{"compound": "Al8 Cu1(110) surface", "space_group": "I4/mmm", "system": "t_film = 11.9 Å", "method": "PET-OMAD-S (machine-learned potential)", "specific surface energy [J/m^2]": 1.01}
{"compound": "Ba2 In3 Mg1 Pd4", "space_group": "C222", "system": "rubidium substitutional on barium (RbBa), 1 of 6 replaced", "method": "DFT-HSE06", "average DOS within approximately ±0.4 eV of the Fermi level [states/eV per atom]": 0.430}
{"compound": "ordered Hf₀.₆Zr₀.₄S₀.₂Se₁.₈", "space_group": "P3m1", "system": "bismuth substitutional on selenium (BiSe) (site 1 of 9), 1 of 36 replaced", "method": "optPBE-vdW", "remark": "doubtful: the moment doesn't fit the electron count, so bands are partly filled on this k-mesh", "net spin magnetic moment per cell [μB]": 0.573, "maximum atom-resolved spin moment [μB]": 0.135}
{"compound": "NiCu", "space_group": "C2/m", "system": "(001) surface, 3.8 Å film", "method": "DFT (LDA)", "workfunction [eV]": 5.38}